Computed values

SnCaTe2 [#123] | HSE | calculated band gap: 0.4 eV
ZnAuPdSc [#216] | GGA-PBEsol | calculated band gap: 0.0 eV
BiSc6Sb2S3 [#12] | HSE | calculated band gap: 0.0 eV
GaAl5As5Sb [P3m1] | r²SCAN | calculated band gap: 0.6 eV
3R-Lu2CCl2, P = 4.5 GPa | N12-SX | calculated band gap: 1.3 eV
β-BiAsO4, -1.5% (110) biaxial strain, out-of-plane dimension fixed | HSE | calculated band gap: 4.4 eV
SrPdCu4 [P-6m2] | r2SCAN+SOC | calculated band gap: 0.0 eV
InZnAsSe [#160], +1% (0001) biaxial strain, out-of-plane dimension fixed | WC (remark: doubtful: the result may owe much to the strain of another method's geometry) | calculated band gap: 0.0 eV